Computed values

interstitial O near the Al2SiO5/GaN(0001) interface, interface 2: N-polar GaN (000-1) vs. amorphous Al2SiO5, site 1.3 Å inside the Al2SiO5, bonded to 2 Al + 1 Si when charged +2, to 3 Al when charged -2
functional: TASK
remark: one site in one model; one charge is only metastable; the glass itself may hold the carrier; the defect moves or rebonds away from this site; the same calculation in HSE06 missed its lab check
(+2/+1) charge transition level above the VBM of GaN: -0.91 eV
(+1/0) charge transition level above the VBM of GaN: -0.35 eV

O vacancy close to the GaN(0001)/Al2O3 interface, 4.8 Å deep in a-Al2O3 on Ga-face GaN (0001), interface 1
functional: DFT (r2SCAN)
remark: one site in one model; includes a wider rearrangement of the stack; the defect moves or rebonds away from this site; a lower structure may be missing; the same calculation in HSE06 missed its lab check
(+2/0) charge transition level above the VBM of GaN: 2.33 eV

Se on the N site of a two-Si-coordinated N dangling bond near the interface of Si3N4 on the polar surfaces of GaN, 5.4 Å deep in a-Si3N4 on Ga-face GaN (0001), interface 1
functional: DFT (r2SCAN)
remark: one site in one model; a metastable level in HSE06; the same calculation in HSE06 missed its lab check
(+1/0) charge transition level above the VBM of GaN: 0.68 eV

nitrogen vacancy with an added hydrogen atom near the interface of SiO2 deposited on the polar faces of GaN, at a depth of 5.9 Å in GaN, measured from interface 2 between its N face (000-1) and SiO2
functional: HISS
remark: one site in one model; the passivant doesn't stay bonded at the defect; the same calculation in HSE06 missed its lab check
(+2/0) charge transition level above the VBM of GaN: 2.67 eV

a Ga vacancy near the interface of pseudomorphic Al0.25Ga0.75N on GaN(0001), 6.1 Å into the Al0.25Ga0.75N from interface 2, the N face, (000-1), of GaN against Al0.25Ga0.75N, at a site bonded to 4 N
functional: HISS
remark: one site in one model; a metastable level in HSE06; a broken-symmetry spin state; the same calculation in HSE06 missed its lab check
(+1/0) charge transition level above the VBM of GaN: 1.33 eV

a Ga vacancy near the interface of pseudomorphic Al0.5Ga0.5N on GaN(0001), 1.0 Å into the GaN from interface 1, the Ga face, (0001), of GaN against Al0.5Ga0.5N, at a site bonded to 4 N
functional: TASK
remark: one site in one model; a metastable level in HSE06; the defect moves or rebonds away from this site; includes a wider rearrangement of the stack; the same calculation in HSE06 missed its lab check
(+3/+2) charge transition level above the VBM of GaN: 0.46 eV